Simulation summary

crystal, case, functional, remark, result
bare Si(100) in the p(2×2) buckled-dimer reconstruction, "O atom (in OH; bonded to H, and to Si of the surface) of reacted acetylacetone (enol) (split into C5H7O (on Si) and OH (on Si)), surface concentration Γ = 0.85 nm⁻²", HSE06 ΔSCF on r²SCAN+rVV10 geometries, other products may be lower, "O 1s binding energy (referenced to the vacuum level of the adsorbate-free surface, calibrated to one measured line) 537.03 eV"
hydroxylated (-111) face of monoclinic-phase HfO2 bearing 2.3 terminal and 2.3 bridging OH groups per square nanometer, "O atom (in C9H24HfN3O3; bonded to 2 O, and to Hf of the surface) of the adsorbed product of the step O-Hf(NEtMe)3* + O3 → O-Hf(NEtMe)2(NMeCHMe-OOOH)* (earlier: Hf(NEtMe)4 binds at O-H and loses NEtMe as HNEtMe), surface concentration Γ = 0.76 nm⁻²", HSE06 ΔSCF on r²SCAN+rVV10 geometries, "its lab check passed, but had no case like this; the product may have lower forms; less sure, as electrons probably drifted into a level that the hole pulls down", "O 1s binding energy (referenced to the vacuum level of the adsorbate-free surface, calibrated to one measured line) 540.68 eV; O 1s core-level shift with respect to the substrate line 5.49 eV"
amorphous SiO2 with 4.1 OH per nm², "surface O atom (bonded to 2 Si, and to Hf of the adsorbate; 0.7 Å below the adsorbate-free surface's top heavy atom) beside intact adsorbed Hf(NEtMe)4, coverage 0.69 per nm²", HSE06 ΔSCF on r²SCAN+rVV10 geometries, "its lab check passed, but had no case like this; one small patch, and a learned potential made the glass; the surface is metastable, as it has a lower form; at best metastable, as a reacted form is lower", "O 1s binding energy (referenced to the vacuum level of the adsorbate-free surface, calibrated to one measured line) 537.39 eV; O 1s core-level shift with respect to the substrate line -0.78 eV"
bare AlN(10-10), "O atom (bonded to C, and to Al of the surface; one of 2 alike) of intact adsorbed CO2, coverage 1.08 per nm²", HSE06 ΔSCF on r²SCAN+rVV10 geometries, "its lab check passed, but had no case like this", "O 1s binding energy (referenced to the vacuum level of the adsorbate-free surface, calibrated to one measured line) 537.09 eV"
"bare NiSi(010), in the setting Pnma, whose b is the shortest axis", "O atom (bonded to C, and to Si of the surface) of intact adsorbed COS, coverage 0.89 per nm²", RPBE ΔSCF on r²SCAN+rVV10 geometries, "its lab check passed, but had no case like this; the thin slab distorts; the surface is metastable, as it has a lower form", "O 1s BE (vs. E_F, one-point calibration to experiment) 531.75 eV"
bare amorphous InGaZnO4, "O atom (bonded to C; one of 5 alike) of intact adsorbed W(CO)6, coverage 0.86 per nm²", PBEsol ΔSCF on r²SCAN+rVV10 geometries, "its lab check passed, but had no case like this; one small patch, and a learned potential made the glass; a bond of the surface opens", "O 1s binding energy (referenced to the vacuum level of the adsorbate-free surface, calibrated to one measured line) 539.07 eV; O 1s core-level shift with respect to the substrate line 2.98 eV"
bare alpha-Al2O3 (0001), "O atom (bonded to C and Si, and to Al of the surface) of intact adsorbed Si(OEt)4, surface concentration Γ = 0.73 nm⁻²", r²SCAN ΔSCF on r²SCAN+rVV10 geometries, "its lab check passed, but had no case like this", "O 1s binding energy (referenced to the vacuum level of the adsorbate-free surface, calibrated to one measured line) 538.95 eV; O 1s core-level shift with respect to the substrate line 3.61 eV; initial-state term of ΔE_B(O 1s) relative to the substrate line 3.18 eV; core-hole screening contribution to the O 1s BE shift relative to the substrate signal 0.43 eV"
(0001) face of ruthenium with 25% of its hcp hollows filled by oxygen in a 2×2 superstructure, "surface O atom (bonded to Ru, and to Si of the adsorbate; 0.9 Å above the adsorbate-free surface's top heavy atom) beside reacted SiH3(NiPr2) (split into C6H14NSi (on O and Ru) and 3 × H (on Ru)), surface concentration Γ = 0.99 nm⁻²", PBEsol ΔSCF on r²SCAN+rVV10 geometries, "its lab check passed, but had no case like this; other products may be lower", "O 1s BE (vs. E_F, one-point calibration to experiment) 529.39 eV"
bare Mo(110), "O atom (in OH; bonded to H, and to 2 Mo of the surface) of reacted MeSO3H (split into CH3OS (on Mo), O (on Mo) and OH (on Mo)), coverage 0.89 per nm²", r²SCAN ΔSCF on r²SCAN+rVV10 geometries, "its lab check passed, but had no case like this; other products may be lower", "O 1s BE (vs. E_F, one-point calibration to experiment) 531.34 eV"
hydroxyl-covered wurtzite-type ZnO(0001) bearing 5.6 bridge-bonded OH groups per square nanometer, "surface O atom (bonded to H and 2 Zn; accepting an H bond from O, donating an H bond to O; 0.2 Å above the adsorbate-free surface's top heavy atom) beside the adsorbed product of the step O-ZnEt* + O3 → O-Zn(CH2CH2-OOOH)* (earlier: ZnEt2 binds at O-H and loses Et as C2H6), surface concentration Γ = 0.92 nm⁻²", HSE06 ΔSCF on r²SCAN+rVV10 geometries, "its lab check passed, but had no case like this; the slab has an unscreened polarization field; the slab's own field lowers the top's lines by roughly 0.2 eV against the substrate's; the product may have lower forms", "O 1s binding energy (referenced to the vacuum level of the adsorbate-free surface, calibrated to one measured line) 534.59 eV; O 1s core-level shift with respect to the substrate line 1.48 eV"
4H-SiC(0001) surface functionalized with one OH at each top-layer Si site, "surface O atom (bonded to Si, and to Hf of the adsorbate; level with the adsorbate-free surface's top heavy atom) beside the adsorbed product of the step O-H* + Hf(NMe2)4 → O-Hf(NMe2)3* + HNMe2, surface concentration Γ = 1.02 nm⁻²", r²SCAN ΔSCF on r²SCAN+rVV10 geometries, "its lab check passed, but had no case like this; an idealized termination; the product may have lower forms", "O 1s binding energy (referenced to the vacuum level of the adsorbate-free surface, calibrated to one measured line) 534.86 eV"
hydroxylated hexagonal La2O3(0001) surface at a coverage of 10.0 OH nm⁻², surface O atom (bonded to H and 3 La; 0.3 Å below the surface's top heavy atom; one of 10 alike), r²SCAN ΔSCF on r²SCAN+rVV10 geometries, "its lab check passed, but had no case like this; one of several forms of this termination; the surface is metastable, as it has a lower form; a little less sure, as it converged slowly", "O 1s CEBE (vs. vacuum, calibrated to one measured line) 534.66 eV"
bare Rh(111), "O atom (bonded to S) of intact adsorbed SO2, coverage 1.01 per nm²", RPBE ΔSCF on r²SCAN+rVV10 geometries, -, "O 1s BE (vs. E_F, one-point calibration to experiment) 530.00 eV"
amorphous SiO2 between Pt(111) electrodes, O atom (bonded to 2 Si at 1.62 to 1.64 Å with an angle of 132°; 3.7 Å into the amorphous SiO2 from the electrode's outer plane) in a stack, LAK ΔSCF on r²SCAN geometries, "atoms' shifts narrowly missed their lab check; one small model of the interface; the stack has a lower, rebuilt form; the oxide's binding energies are probably too high", "O 1s BE (vs. E_F, calibrated to one measured line) 531.81 eV"
bare RuAl(110), "O atom (bonded to C, and to Ru of the surface; one of 3 alike) of intact adsorbed dicobalt hexacarbonyl tert-butylacetylene, coverage 1.00 per nm²", RPBE ΔSCF on r²SCAN+rVV10 geometries, "its lab check passed, but had no case like this; at best metastable, as a reacted form is lower", "O 1s BE (vs. E_F, one-point calibration to experiment) 530.88 eV"
"p(2×2)-O/Ir(111) (0.25 ML, fcc hollow)", "surface O atom (bonded to Ir, and to Hf of the adsorbate; 0.8 Å above the adsorbate-free surface's top heavy atom) beside intact adsorbed HfI4, surface concentration Γ = 0.98 nm⁻²", PBEsol ΔSCF on r²SCAN+rVV10 geometries, "its lab check passed, but had no case like this; partly dissociated, with a bond stretched by over 18%; at best metastable, as a reacted form is lower; a bond of the surface opens", "O 1s BE (vs. E_F, one-point calibration to experiment) 529.44 eV"
"bare cubic TaN(100), distorted", "O atom (in C5H7O; bonded to C, and to Ta of the surface) of reacted acetylacetone (enol) (split into C5H7O (on Ta) and OH (on Ta)), coverage 0.65 per nm²", PBEsol ΔSCF on r²SCAN+rVV10 geometries, "its lab check passed, but had no case like this; the thin slab distorts; the surface is metastable, as it has a lower form; the slab is probably too thin, so it may be 0.4 eV off; other products may be lower", "O 1s BE (vs. E_F, one-point calibration to experiment) 531.65 eV"
"hydroxylated monoclinic ZrO2(-111), with 4.5 bridging OH per nm²", "surface O atom (bonded to 3 Zr, and to Hf of the adsorbate; 0.9 Å below the adsorbate-free surface's top heavy atom) beside the adsorbed product of the step O-H* + Hf(NEtMe)4 → O-Hf(NEtMe)3* + HNEtMe, coverage 0.75 per nm²", PBEsol ΔSCF on r²SCAN+rVV10 geometries, "its lab check passed, but had no case like this; the product may have lower forms", "O 1s binding energy (referenced to the vacuum level of the adsorbate-free surface, calibrated to one measured line) 534.74 eV; O 1s core-level shift with respect to the substrate line -0.09 eV"
amorphous SiO2 on an amorphous InGaZnO4 substrate (structural model 2), mean line of the regular O atoms inside the amorphous SiO2 in a stack, r²SCAN ΔSCF on HSE06 geometries, one small model of the interface; includes this model's interface dipole, "O 1s binding energy relative to the valence band maximum of amorphous InGaZnO4, calibrated to one measured peak 530.58 eV"
"fluorinated anatase TiO2(101), with 5.2 terminal F and 5.2 bridging F per nm²", surface O atom (bonded to 3 Ti; 2.0 Å below the surface's top heavy atom; one of 6 alike), HSE06 ΔSCF on r²SCAN+rVV10 geometries, "its lab check passed, but had no case like this", "O 1s CEBE (vs. vacuum, calibrated to one measured line) 537.67 eV; O 1s core-level shift with respect to the substrate line 0.14 eV"
dimerized (100) surface of Si0.5Ge0.5 with (2×1) periodicity and one hydrogen atom adsorbed on each dimer atom, "O atom (in C2H2F3O2; bonded to H and C) of reacted CF3COOH (turned into C2H2F3O2 (with H from the slab, on Si)), surface concentration Γ = 0.82 nm⁻²", r²SCAN ΔSCF on r²SCAN+rVV10 geometries, one random arrangement of the alloy; other products may be lower, "O 1s binding energy (referenced to the vacuum level of the adsorbate-free surface, calibrated to one measured line) 538.04 eV"
amorphous HfO2 capacitor with TiN(001) electrodes and 5.2 excess O atoms per nm², O atom (bonded to 3 Hf at 2.01 to 2.29 Å; 4.2 Å into the amorphous HfO2 from the electrode's outer plane) in a stack, LAK ΔSCF on r²SCAN geometries, "atoms' shifts narrowly missed their lab check; one small model of the interface; the stack has a lower, rebuilt form; the oxide's binding energies are probably too high", "O 1s BE (vs. E_F, calibrated to one measured line) 530.35 eV"
"hydroxylated rutile SnO2(110), with 4.7 terminal OH and 4.7 bridging OH per nm²", surface O atom (bonded to 3 Sn; 3.3 Å below the surface's top heavy atom; one of 6 alike), PBEsol ΔSCF on r²SCAN+rVV10 geometries, "its lab check passed, but had no case like this", "O 1s CEBE (vs. vacuum, calibrated to one measured line) 536.17 eV; O 1s core-level shift with respect to the substrate line 0.23 eV"
"hydroxylated MgO(111), with 13.1 bridging OH per nm²", surface O atom (bonded to 6 Mg; 2.3 Å below the surface's top heavy atom; one of 12 alike), HSE06 ΔSCF on r²SCAN+rVV10 geometries, -, "O 1s CEBE (vs. vacuum, calibrated to one measured line) 532.08 eV"